Calculated properties

According to LDA, an antiparallel bilayer of ZrSe2 midway between AbC AcB and AbC BaC stacking (sites lettered from the bottom, anions in capitals, in an applied vertical field D/ε0, positive upward, atoms held fixed) (remark: not checked against measurements; rough where the gap nearly closes) has an E_tot − E_tot(AbC AcB stacking) at displacement field D/ε_0 = -2 V/nm of 10.39 meV per unit cell, an E_tot − E_tot(AbC AcB stacking) at displacement field D/ε_0 = -1 V/nm of 11.15 meV per unit cell, an E_tot − E_tot(AbC AcB stacking) at displacement field D/ε_0 = -0.4 V/nm of 11.65 meV per unit cell, an E_tot − E_tot(AbC AcB stacking) at displacement field D/ε_0 = 0 V/nm of 11.97 meV per unit cell, an E_tot − E_tot(AbC AcB stacking) at displacement field D/ε_0 = 0.4 V/nm of 12.29 meV per unit cell and an E_tot − E_tot(AbC AcB stacking) at displacement field D/ε_0 = 1 V/nm of 12.74 meV per unit cell.
According to r²SCAN+rVV10, an antiparallel bilayer of HfS2 midway between AbC AcB and AbC BaC stacking (sites lettered from the bottom, anions in capitals, in an applied vertical field D/ε0, positive upward, atoms held fixed) (remark: not checked against measurements) has an E_tot − E_tot(AbC AcB stacking) at displacement field D/ε_0 = -2 V/nm of 11.32 meV per unit cell, an E_tot − E_tot(AbC AcB stacking) at displacement field D/ε_0 = -1 V/nm of 11.57 meV per unit cell, an E_tot − E_tot(AbC AcB stacking) at displacement field D/ε_0 = -0.4 V/nm of 11.70 meV per unit cell, an E_tot − E_tot(AbC AcB stacking) at displacement field D/ε_0 = 0 V/nm of 11.79 meV per unit cell, an E_tot − E_tot(AbC AcB stacking) at displacement field D/ε_0 = 0.4 V/nm of 11.87 meV per unit cell and an E_tot − E_tot(AbC AcB stacking) at displacement field D/ε_0 = 1 V/nm of 11.98 meV per unit cell.